At the r2SCAN+rVV10 level, ZnPd<sub>3</sub>P<sub>16</sub>F<sub>48</sub> (space group F-43m) shows a volume of 15.6 Å³/atom. At the DD-RSH-CAM with spin-orbit coupling level, grumiplucite (Bi<sub>2</sub>HgS<sub>4</sub>) (space group C2/m) shows a calculated excess of the least direct gap over the band gap by DD-RSH-CAM of 0.00 eV. At the DFT-r2SCAN level, AgPt<sub>8</sub>Sn<sub>7</sub>S<sub>8</sub> (space group P1) shows a density of 9.84 g/cm³, an energy above competing phases of 90 meV/atom, a cohesive energy of 4.48 eV/atom and a states at Fermi level of 0.29 per eV per atom. At the DFT-r2SCAN level, the (110) face of Heusler LiNi<sub>2</sub>Ge (space group Fm-3m) (nonmagnetic calculation) shows a work function of 4.05 eV. According to DFT-r2SCAN, the neutral point defect V<sub>Se</sub> in In<sub>5</sub>As<sub>3</sub>Se<sub>3</sub> (space group Pmm2) has an energy of a vacancy of the most electronegative element of 1.45 eV and a change of the net moment by a vacancy of 0.00 μB. According to r2SCAN+rVV10, the (001) surface of Ag3GeTe4 (space group I-42m) has a work function of 5.39 eV. According to an optimally tuned hybrid with spin-orbit coupling, La<sub>2</sub>Ti<sub>2</sub>SiO<sub>9</sub> (space group C2/m) has a calculated band gap of 4.75 eV. At the r2SCANh level, ordered GaSb<sub>0.5</sub>P<sub>0.5</sub> (space group I-42d) shows a calculated least direct gap of 1.77 eV, a density of 5.06 g/cm³ and an energy above competing phases of 39 meV/atom. At the DFT-r2SCAN level, Ti2Ni2Sn (space group P42/mnm) shows a volume of 14.7 Å³/atom. According to DFT-r2SCAN, Rb<sub>24</sub>La<sub>7</sub>ReSb<sub>16</sub>O<sub>48</sub> (space group Cm) has a formation energy of -2.04 eV/atom. At the DFT-r2SCAN level, the (10-1) surface of TiNb2C2 (space group C2/c) shows a surface energy of 2.01 J/m2. At the rev-vdW-DF2 level, Dy<sub>3</sub>P<sub>2</sub> (space group P-3m1) shows a formation energy of -1.31 eV/atom.